DFT results

| compound | space group | case | functional | result |
|---|---|---|---|---|
| Pt3NiGeSi3 | Pm | at 8 GPa | DFT-PBEsol | lattice constant a 5.391 Å; lattice constant b 3.528 Å; lattice constant c 5.864 Å; density 11.92 g/cm³; mean distance to the nearest neighbour 2.357 Å; shortest distance from Pt to its first shell of neighbours 2.327 Å |
| Ni3NdC | Pm-3m | pressure: 4.5 GPa | DFT-PBEsol | lattice constant a 3.932 Å; density 9.078 g/cm³; mean distance to the nearest neighbour 2.129 Å; shortest distance from Nd to its first shell of neighbours 2.780 Å; longest distance from Nd to its first shell of neighbours 2.780 Å; change in volume -2.479 % |
| Pb3Ge2Se5 | R-3m | pressure: 1 GPa | DFT-PBEsol | lattice constant a 4.119 Å; lattice constant c 51.10 Å; density 7.706 g/cm³; mean distance to the nearest neighbour 2.886 Å; shortest distance from Se to its first shell of neighbours 2.806 Å; longest distance from Se to its first shell of neighbours 3.015 Å |
| ordered In0.25Sc0.5Al0.25N | I-4m2 | - | DFT-r2SCAN | lattice constant a 4.499 Å; lattice constant c 8.778 Å; density 5.378 g/cm³; mean distance to the nearest neighbour 2.136 Å |